Calculated properties

At the DFT (PBEsol) level, Au₂Ag (Immm) shows a volume of 16.8 Å³/atom.